DFT results

fluorinated monoclinic ZrO2(001), with 7.5 bridging F per nm², surface Zr atom (bonded to 4 O and 2 F, and to Cl of the adsorbate; 0.9 Å below the adsorbate-free surface's top heavy atom) beside reacted SiMe3Cl (split into C3H9Si (on O) and Cl (on Zr)), coverage 0.93 per nm²; PBEsol ΔSCF on r2SCAN+rVV10 geometries (remark: its lab check passed, but had no case like this; other products may be lower; less sure for a transition metal in a compound); Zr 3d5/2 CLS relative to the substrate component 0.40 eV
0°-aligned GaS bilayer with one layer shifting laterally from AbbA BccB to AbbA CaaC registry, under a normal load of 2 GPa, stacking sequence read from the bottom, uppercase = anion; HSE06-D3(BJ) on r2SCAN+rVV10 geometries (remark: not checked against measurements); change in the electrostatic potential discontinuity, top-side minus bottom-side vacuum 30.5 mV; reversible 2D polarisation P⊥ (half the absolute change in perpendicular dipole moment per unit area) 0.135 pC/m